Zn0.75Pt0.25O (P63mc), random alloy; r2SCAN (remark: The cell didn't keep the structure that is given, since its atoms moved up to 1.2 Å from their sites, so its values are those of a distorted form); average length of the zinc–oxygen bonds in this structure: 2.00 Å; average length of the platinum–oxygen bonds in this structure: 2.18 Å